DFT results

* Lu₂O₇Ta₂ in Fd-3m: r2SCAN meta-GGA mean Bader basin volume V_Bader of Lu 11.3 Å3, mean Bader basin volume V_Bader of Ta 11.2 Å3, mean Bader basin volume V_Bader of O 12.2 Å3
* Ag₂Mn₂S₆Ta in C2/m: r2SCAN meta-GGA mean Bader basin volume V_Bader of Ag 18.1 Å3, mean Bader basin volume V_Bader of Mn 10.3 Å3, mean Bader basin volume V_Bader of Ta 12.0 Å3, mean Bader basin volume V_Bader of S 23.6 Å3
* CaCuSb in P-6m2: r2SCAN meta-GGA mean Bader basin volume V_Bader of Ca 14.6 Å3, mean Bader basin volume V_Bader of Cu 19.7 Å3, mean Bader basin volume V_Bader of Sb 36.2 Å3
* Br₂F₂Os in Cmmm: r²SCAN+rVV10 mean Bader basin volume V_Bader of Os 14.2 Å3, mean Bader basin volume V_Bader of Br 27.2 Å3, mean Bader basin volume V_Bader of F 14.7 Å3